When the ZrS2 monolayer supported on a polar α-In2Se3-like Al2Se3 monolayer (1×1 on 1×1 cells, the polar layer strained to fit, the polar layer's dipole away from ZrS2, which lies on its sixfold side) is calculated with rev-vdW-DF2 (remark: not checked against measurements), the E_VBM(ZrS2) − E_VBM(polar layer) is -0.172 eV, the vacuum-aligned VBM of ZrS2 (vacuum taken below the polar layer) is -4.742 eV, the energy of the ZrS2 conduction band minimum minus that of the polar layer is -0.551 eV and the conduction band minimum of ZrS2 relative to the vacuum level below the polar layer is -3.633 eV.
We ran HSE on the O-decorated V_N near the interface between Si3N4 and the polar Al0.25Ga0.75N surfaces (3.9 Å into the Al0.25Ga0.75N from interface 1, the metal face, (0001), of Al0.25Ga0.75N against Si3N4) (remark: one site in one model) and found that its total spin moment in charge state +1 is 0.00 Bohr magnetons, its shortest bond length of the O atom, to Ga, charge state +1 is 2.011 Å and its IAO-based partial atomic charge on O at total charge +1 is -0.70 e.
We ran HSE06 (relaxed in HSE06) on the V_O+H complex in a-InNbO with In:Nb = 5:1 (Fermi level at the conduction band minimum, against ½O2 and ½H2) (remark: a learned potential made the glass; not checked against measurements; single trapped electrons weren't searched, and may be lower in hybrids) and found that its formation energy spread (1σ) over sites at charge +1 is 0.20 eV.
When Hf on Si's site next to P on Si's site in β-Si3N4 (space group P63/m) (charge -3, atom: Hf with 6 N at 1.94 to 2.85 Å, part of the defect) is calculated with r²SCAN, the ground-state Bader charge of Hf is 2.33 e.
We ran PBEsol on HSE06 geometries on the Ga-F pair (Ga_Si–F_i) in 4H-silicon carbide (space group P63mc, #186) (4H polytype, charge -1, spin 1/2, on the hexagonal site of Si, about C1 symmetry, nucleus: Si with 1 F at 1.79 Å and 4 C at 1.89 to 1.94 Å, 1.89 Å from the atom with the most spin) (remark: this charge is never the stable one; the isotropic part lacks core polarization) and found that its ²⁹Si isotropic hyperfine coupling constant is 17.9 MHz and its anisotropic ²⁹Si hyperfine constant b (A∥ = a + 2b) is 0.67 MHz.
When an intermediate in the insertion TiCl4(g) + GeH2(g) → Ti(GeH2Cl)Cl3(g) (singlet, with both the old and the new bonds, off the path) is calculated with PBE0-D3(BJ)//ωB97X-D3(BJ) (remark: not checked against measurements), the enthalpy relative to the separated reactants at 298 K is -104.4 kJ mol⁻¹.
We ran r²SCAN on Ge-substituted Pbca Hf0.75Zr0.25O2 (antipolar orthorhombic), Ge/(all cations) = 6.25% (stress-free, one quasi-random Hf23Zr7Ge2O64 cell) (remark: not checked against measurements) and found that its energy relative to the polar orthorhombic Pca2_1 phase is 13.6 meV per formula unit.
We ran PBEsol + non-self-consistent spin-orbit coupling on rescaled r2SCAN geometries on a free-standing (001) slab, 1.17 nm thick, of tantalum arsenide (space group I41md, #109) (8 atomic layers, unlike faces with the top one Ta-terminated, with 8.4 F atoms/nm² adsorbed in an ordered layer on the top face, 300 K, current along the less conductive in-plane <100> axis) (remark: not checked against measurements) and found that its Sharvin conductance per unit width with EF shifted by -0.2 eV is 4.77 G₀/nm, its Sharvin conductance per unit width with EF shifted by -0.1 eV is 4.50 G₀/nm, its Sharvin conductance per unit width with EF shifted by +0.1 eV is 3.83 G₀/nm and its Sharvin conductance per unit width with EF shifted by +0.2 eV is 4.67 G₀/nm.
When the cleavage of the Si–N bond of the silicon nitride cluster model SiF3-NHSiH3 by HF in aqueous solution (6 further explicit waters, etchant at 1 mol/L, associative path) is calculated with B3LYP-D4/C-PCM (remark: this method missed its lab check; ωB97M-V's Si-N barriers are far below those from measured etch rates), the free energy difference at 25 °C between the two points that fix the ωB97M-V barrier (upper minus lower) is 36.7 kJ mol⁻¹.
We ran HISS on the V_O + 2F defect close to the β-Ga2O3(-201)/amorphous Al2O3 interface (0.7 Å into the amorphous Al2O3 from interface 2) (remark: one site in one model; shallow levels aren't counted; includes a wider rearrangement of the stack) and found that its stable charge state q for EF at valence-band maximum of β-Ga2O3 is 1 e and its stable charge state at EF = CBM of β-Ga2O3 is 0.00 e.
When a regular silicon–oxygen bond near the interface of nitrided SiO2 on silicon(001) (0.9 Å into the amorphous SiO2 from interface 1, total charge 0, reaction: among the atoms of Si-O + H2O, a step that breaks O-H and forms Si-O and O-H) is calculated with r2SCAN+rVV10 (remark: one path at one site in one model; the reactants have a lower arrangement; not checked against measurements), the ΔE = E_final − E_initial is 1.46 eV.
We ran PBEsol on r2SCAN geometries on Mg solute in divanadium nitride (space group P-31m, #162) (rich limits set by the pure elements or spontaneous vacancies, ignoring other compounds) (remark: not checked against measurements) and found that its activation energy for interstitial diffusion at equilibrium under V-rich conditions, referenced to the most stable site is 5.91 eV and its activation energy for interstitial diffusion at equilibrium under N-rich conditions, referenced to the most stable site is 7.60 eV.